First-principles data

MoAs2 (C2/m), +3.6% shear strain between [001] and [010] by PBEsol -> mean density of states in a window of roughly ±0.2 eV centred on EF 0.338 states/eV per atom, energy relative to the unstrained structure 5.223 meV/atom, tangential stress 2.768 GPa
TaZrC2 (P-6m2), at 6 GPa by LDA -> mean density of states in a window of roughly ±0.2 eV centred on EF 0.287 states/eV per atom, mean magnitude of the group velocity on the Fermi surface 5.785 10⁵ m/s
1T-VTe2 (P-3m1), +3% uniaxial strain along [0001] by PBE+D3(BJ) -> mean density of states in a window of roughly ±0.2 eV centred on EF 0.667 states/eV per atom, mean magnitude of the group velocity on the Fermi surface 3.271 10⁵ m/s, spin polarisation of the electronic states near the Fermi level 1.41 %, maximum site-projected spin moment 0.729 Bohr magnetons, energy relative to the unstrained structure 2.145 meV/atom, uniaxial stress σ (positive in tension) 0.929 GPa
TiNiGeSi (#6), +3% uniaxial strain along [100] by LDA -> mean density of states in a window of roughly ±0.2 eV centred on EF 0.579 states/eV per atom
FeTi2Te3Se (Cm) by PBEsol -> mean density of states in a window of roughly ±0.2 eV centred on EF 0.860 states/eV per atom, spin polarisation of the electronic states near the Fermi level -20.78 %, maximum site-projected spin moment 1.899 Bohr magnetons
PtPdGeSi (#26) by revPBE -> mean density of states in a window of roughly ±0.2 eV centred on EF 0.281 states/eV per atom
BaFe₂ZrO₆ (#123) by LDA -> mean density of states in a window of roughly ±0.2 eV centred on EF 0.533 states/eV per atom, spin polarisation of the electronic states near the Fermi level -61.19 %, maximum site-projected spin moment 1.900 Bohr magnetons
SrGa2In2 (Imm2), -0.8% biaxial strain in the (010) plane by PBE -> mean density of states in a window of roughly ±0.2 eV centred on EF 0.314 states/eV per atom, energy relative to the unstrained structure 0.712 meV/atom, mean biaxial stress (tension positive) -0.491 GPa
LiCu₂ (#164) by PBE+D3 -> mean density of states in a window of roughly ±0.2 eV centred on EF 0.293 states/eV per atom, mean magnitude of the group velocity on the Fermi surface 10.06 10⁵ m/s
InCuOTe (Pmm2), at 2 GPa by WC+SOC -> mean density of states in a window of roughly ±0.2 eV centred on EF 0.292 states/eV per atom, mean magnitude of the group velocity on the Fermi surface 3.865 10⁵ m/s
Bi-I by WC -> mean density of states in a window of roughly ±0.2 eV centred on EF 0.115 states/eV per atom
VHfTaS₆ (#156) by PW91 -> mean density of states in a window of roughly ±0.2 eV centred on EF 0.350 states/eV per atom, spin polarisation of the electronic states near the Fermi level 37.95 %, maximum site-projected spin moment 1.074 Bohr magnetons
NiCu (#141) by PBEsol (remark: doubtful) -> mean density of states in a window of roughly ±0.2 eV centred on EF 1.168 states/eV per atom
PtNiCu₂Al₄ (#47), +2% biaxial strain in the (001) plane, other dimensions held by PBEsol -> mean density of states in a window of roughly ±0.2 eV centred on EF 0.253 states/eV per atom, energy relative to the unstrained structure 9.786 meV/atom, mean biaxial stress (tension positive) 5.838 GPa
Ti (#225) by PBEsol -> mean density of states in a window of roughly ±0.2 eV centred on EF 1.645 states/eV per atom, mean magnitude of the group velocity on the Fermi surface 3.565 10⁵ m/s, Hill shear modulus 37.88 GPa, Young's modulus (Voigt–Reuss–Hill average) 102.4 GPa, elastic stiffness coefficient c11 140.2 GPa, elastic stiffness coefficient c12 102.1 GPa; vs experiment: Ti (P63/mmc): shear modulus = 44.8 GPa (polycrystal, annealed); Ti (hcp, P63/mmc): Young's modulus = 120 GPa
Zr2Mo3C3Sn2 (P3m1), at 3 GPa by PBE -> mean density of states in a window of roughly ±0.2 eV centred on EF 0.665 states/eV per atom
NbMo₂ (#69), on the lattice of WMo2 by vdW-DF-cx -> mean density of states in a window of roughly ±0.2 eV centred on EF 0.527 states/eV per atom, mean magnitude of the group velocity on the Fermi surface 8.282 10⁵ m/s
LaPd2Ge2 (I4/mmm) by PBEsol -> mean density of states in a window of roughly ±0.2 eV centred on EF 0.561 states/eV per atom
NiAs-type CrTe (#194) by BLYP -> mean density of states in a window of roughly ±0.2 eV centred on EF 0.465 states/eV per atom, mean magnitude of the group velocity on the Fermi surface 3.544 10⁵ m/s, spin polarisation of the electronic states near the Fermi level 79.76 %, maximum site-projected spin moment 3.823 Bohr magnetons; vs experiment: ordered moment = 2.45 μB (NiAs type, for Cr)
HfRuTiN₃ (#44) by PBEsol -> mean density of states in a window of roughly ±0.2 eV centred on EF 0.383 states/eV per atom
Cu2PbNP (P4/mmm), at 6 GPa by r2SCAN -> mean density of states in a window of roughly ±0.2 eV centred on EF 0.537 states/eV per atom
SbTaS₄ (#156) by SCAN -> mean density of states in a window of roughly ±0.2 eV centred on EF 0.522 states/eV per atom
GaBAsSb (#25), on the lattice of InBAsSb by r2SCAN+rVV10 -> mean density of states in a window of roughly ±0.2 eV centred on EF 0.425 states/eV per atom, mean magnitude of the group velocity on the Fermi surface 6.614 10⁵ m/s
PtNi₃Si₄ (#6), +1% biaxial strain in the (001) plane, other dimensions held by LDA -> mean density of states in a window of roughly ±0.2 eV centred on EF 0.289 states/eV per atom
ordered Ta₀.₅Nb₀.₅P (#25) by PBEsol -> mean density of states in a window of roughly ±0.2 eV centred on EF 0.197 states/eV per atom
AuSb₂ (#225) by r2SCAN+D4 -> mean density of states in a window of roughly ±0.2 eV centred on EF 0.338 states/eV per atom, mean magnitude of the group velocity on the Fermi surface 11.26 10⁵ m/s, elastic stiffness coefficient c11 86.94 GPa, elastic stiffness coefficient c12 79.76 GPa, elastic stiffness coefficient c44 -13.74 GPa
TiNbAl₆ (#12), at 8 GPa by PBEsol -> mean density of states in a window of roughly ±0.2 eV centred on EF 0.314 states/eV per atom
HfZrTiN₃ (#156), +1% biaxial strain in the (0001) plane by SCAN -> mean density of states in a window of roughly ±0.2 eV centred on EF 0.336 states/eV per atom
alpha-NiS (#194), +2.4% biaxial strain in the (0001) plane by PBE -> mean density of states in a window of roughly ±0.2 eV centred on EF 0.716 states/eV per atom, mean magnitude of the group velocity on the Fermi surface 3.487 10⁵ m/s, energy relative to the unstrained structure 10.51 meV/atom, mean biaxial stress (tension positive) 5.147 GPa
AlB2-type YSi₂ by revTPSS -> mean density of states in a window of roughly ±0.2 eV centred on EF 0.600 states/eV per atom, mean magnitude of the group velocity on the Fermi surface 6.833 10⁵ m/s
LuCuSn (#186), +0.8% biaxial strain in the (10-10) plane by PBE -> mean density of states in a window of roughly ±0.2 eV centred on EF 0.151 states/eV per atom
Sc₂MnFeSi₂ (#115), on the lattice of La2MnFeSi2 by PBEsol -> mean density of states in a window of roughly ±0.2 eV centred on EF 1.084 states/eV per atom